Computed values

| Formula | Case | Theory | Remark | Result |
|---|---|---|---|---|
| Si (Fd-3m) doped with 1.56 at.% substitutional Cd (7.7×10²⁰ cm⁻³) | periodic charge-neutral doping, pristine r2SCAN lattice constants, SOC not included | LAK on r2SCAN geometries | not checked against measurements; its carriers are neither clearly free nor bound; the valence band edge is ill-defined | ΔE on doping, lowest split VBM level (minority spin) -0.349 eV; minority-spin spectral weight carried by the lowest level arising from the splitting of the valence band maximum (VBM) 52 %; minority-spin VB edge shift (doped − undoped), second-lowest split level 0.618 eV; spectral weight of the second-lowest-energy component of the split valence band maximum in the minority-spin channel 46 % |
| SiGe (F-43m) with Tl on 1.56% of the Si sites (3.7×10²⁰ cm⁻³) | ordered alloy, periodic array of neutral dopants, at the undoped r2SCAN lattice, no spin-orbit coupling | LAK on r2SCAN geometries | not checked against measurements | doping-induced shift of the lowest sublevel of the split valence band edge -0.353 eV; spectral weight carried by the lowest component of the split valence band maximum 25 %; doping-induced shift of the second-lowest VBM-derived level 0.181 eV; second-lowest-sublevel spectral weight of the split valence band edge Ev 74 % |
| Ge (Fd-3m) with Mg on 3.12% of the Ge sites (1.4×10²¹ cm⁻³) | periodic array of neutral dopants, at the undoped r2SCAN lattice, no spin-orbit coupling, conduction band edge taken at L | HSE06 on r2SCAN geometries | not checked against measurements | doping-induced shift of the lowest sublevel of the split valence band edge -0.886 eV; spectral weight carried by the lowest component of the split valence band maximum 15 %; doping-induced shift of the second-lowest VBM-derived level 0.368 eV; second-lowest-sublevel spectral weight of the split valence band edge Ev 82 % |
| cubic In2O3 (space group Ia-3) in which Tl replaces 1.56% of the In atoms (4.8×10²⁰ cm⁻³) | neutral dopant in a periodic supercell, site coordinated by 6 O, undoped r2SCAN lattice parameters, site symmetry 2, without SOC | r2SCAN meta-GGA | not checked against measurements; another form is close in energy, and other methods may prefer it | doping-induced shift of the lowest sublevel of the split valence band edge -0.008 eV; spectral weight carried by the lowest component of the split valence band maximum 80 %; doping-induced shift of the second-lowest VBM-derived level 0.051 eV; second-lowest-sublevel spectral weight of the split valence band edge Ev 19 % |
| heavily Mg-doped Si3Ge (P-4m2) with 6.25% substitution on the Ge sublattice (7.5×10²⁰ cm⁻³) | ordered alloy, periodically repeated neutral dopants, lattice constants fixed at the undoped r2SCAN values, no SOC | HSE06 on r2SCAN geometries | not checked against measurements; its carriers are neither clearly free nor bound; the valence band edge is ill-defined | ΔE on doping, lowest split VBM level (minority spin) -0.471 eV; minority-spin spectral weight carried by the lowest level arising from the splitting of the valence band maximum (VBM) 37 %; minority-spin VB edge shift (doped − undoped), second-lowest split level 0.497 eV; spectral weight of the second-lowest-energy component of the split valence band maximum in the minority-spin channel 60 % |
| As-doped HfS2 (P3̅m1), 5.56% As_S, 1.7×10²¹ cm⁻³ | layered bulk, periodic dopants (q = 0), undoped r2SCAN+rVV10 cell, w/o SOC | TASK on r2SCAN+rVV10 geometries | not checked against measurements; its carriers are neither clearly free nor bound; the valence band edge is ill-defined | ΔE on doping, lowest split VBM level (minority spin) -0.232 eV; minority-spin spectral weight carried by the lowest level arising from the splitting of the valence band maximum (VBM) 51 %; minority-spin VB edge shift (doped − undoped), second-lowest split level 0.841 eV; spectral weight of the second-lowest-energy component of the split valence band maximum in the minority-spin channel 42 % |
| hydrogen-doped c-SrTiO3 (Pm-3m) (H on 2.08% of O sites, 1.0×10²¹ H atoms per cm³) | periodic charge-neutral doping, pristine r2SCAN lattice constants, SOC not included | TASK on r2SCAN geometries | not checked against measurements | doping-induced shift of the lowest sublevel of the split valence band edge -0.248 eV; spectral weight carried by the lowest component of the split valence band maximum 16 %; doping-induced shift of the second-lowest VBM-derived level -0.055 eV; second-lowest-sublevel spectral weight of the split valence band edge Ev 45 %; shift of the third-lowest valence-band-edge sublevel upon doping -0.003 eV; spectral weight of the third-lowest level into which the valence band edge splits 33 % |
| Cd-doped AlSb (F-43m, 2.7×10²⁰ cm⁻³, 1.56% of Al sites substituted) | neutral dopant repeated periodically, cell clamped at the dopant-free r2SCAN+rVV10 lattice, SO coupling ignored | r2SCAN meta-GGA | not checked against measurements | doping-induced shift of the lowest sublevel of the split valence band edge -0.308 eV; spectral weight carried by the lowest component of the split valence band maximum 11 %; doping-induced shift of the second-lowest VBM-derived level 0.076 eV; second-lowest-sublevel spectral weight of the split valence band edge Ev 88 % |
| P63mc InN containing 2.0×10²¹ cm⁻³ of Si_In substitutional defects (6.25% of In sites) | periodic charge-neutral doping, pristine r2SCAN lattice constants, SOC not included | TASK on r2SCAN geometries | not checked against measurements | doping-induced shift of the lowest sublevel of the split valence band edge -0.622 eV; spectral weight carried by the lowest component of the split valence band maximum 8 %; doping-induced shift of the second-lowest VBM-derived level -0.039 eV; second-lowest-sublevel spectral weight of the split valence band edge Ev 77 % |
| MgZnO2 (Pmc21) with Sn on 12.5% of the Mg sites (2.6×10²¹ cm⁻³) | ordered alloy, periodic array of neutral dopants, at the undoped r2SCAN lattice, no spin-orbit coupling | r2SCAN meta-GGA | not checked against measurements; the host is distorted throughout the cell | doping-induced shift of the lowest sublevel of the split valence band edge -0.275 eV; spectral weight carried by the lowest component of the split valence band maximum 37 %; doping-induced shift of the second-lowest VBM-derived level 0.103 eV; second-lowest-sublevel spectral weight of the split valence band edge Ev 44 % |
| Zn2SnO4 (P4122) with 12.5% of the Zn sites occupied by Sb (3.1×10²¹ cm⁻³) | neutral dopant in a periodic supercell, site coordinated by 4 O, undoped r2SCAN lattice parameters, site symmetry 2, without SOC | TASK on r2SCAN geometries | not checked against measurements | doping-induced shift of the lowest sublevel of the split valence band edge -0.233 eV; spectral weight carried by the lowest component of the split valence band maximum 23 %; doping-induced shift of the second-lowest VBM-derived level -0.026 eV; second-lowest-sublevel spectral weight of the split valence band edge Ev 12 %; shift of the third-lowest valence-band-edge sublevel upon doping 0.019 eV; spectral weight of the third-lowest level into which the valence band edge splits 44 % |
| diamond:Sn (Fd-3m host, 3.12% Sn occupancy of the C sites, 5.5×10²¹ dopants per cm³) | periodic charge-neutral doping, pristine r2SCAN lattice constants, SOC not included | TASK on r2SCAN geometries | not checked against measurements | doping-induced shift of the lowest sublevel of the split valence band edge -1.656 eV; spectral weight carried by the lowest component of the split valence band maximum 26 %; doping-induced shift of the second-lowest VBM-derived level 0.795 eV; second-lowest-sublevel spectral weight of the split valence band edge Ev 64 % |
| BAs (F-43m) at 3.12% O occupancy of the As site (1.1×10²¹ O atoms per cm³) | periodically repeated neutral impurities of C2v symmetry, r2SCAN lattice of the pure host, spin-orbit coupling not included | TASK on r2SCAN geometries | not checked against measurements; another form is close in energy, and other methods may prefer it | shift of the lowest majority-spin VBM-derived level upon doping -0.427 eV; spectral weight, lowest split VBM level (majority spin) 8 %; doping-induced energy shift of the second-lowest VBM sublevel, majority spin -0.268 eV; VBM spectral weight in the second lowest of its split levels (majority spin) 19 %; shift on doping of the third level from the bottom of the split valence band edge, spin majority -0.226 eV; majority-spin spectral weight of the third-lowest split valence-band-edge level 30 % |
| diamond:Te (Fd-3m host, 1.56% Te occupancy of the C sites, 2.8×10²¹ dopants per cm³) | neutral dopants in a periodic supercell, lattice constants fixed at the undoped r2SCAN values, 3m site symmetry, without SOC | LAK on r2SCAN geometries | not checked against measurements; another form is close in energy, and other methods may prefer it | doping-induced shift of the lowest sublevel of the split valence band edge 0.106 eV; spectral weight carried by the lowest component of the split valence band maximum 59 %; doping-induced shift of the second-lowest VBM-derived level 0.148 eV; second-lowest-sublevel spectral weight of the split valence band edge Ev 30 % |